With PBEsol on HSE06 geometries, we obtain for F on O's site next to Ti on Zr's site in monoclinic ZrO2 [P21/c] (charge 0, spin 1/2, on the O site with 3 Zr at a mean 2.09 Å, about C1 symmetry) a total spin population on the F atoms of 0.01 electrons, a total spin population on the O atoms of 0.10 electrons, a total spin population on the Ti atoms of 0.80 electrons and a total spin population on the Zr atoms of 0.09 electrons.

With PBEsol on HSE06 geometries, we obtain for F on O's site next to a vacancy of Mg in MgO [Fm-3m] (charge 0, spin 1/2, about C4v symmetry) (remark: HSE06, which gave the structure, may spread the hole too far) a total spin population on the F atoms of 0.00 electrons, a total spin population on the Mg atoms of -0.01 electrons and a total spin population on the O atoms of 1.01 electrons.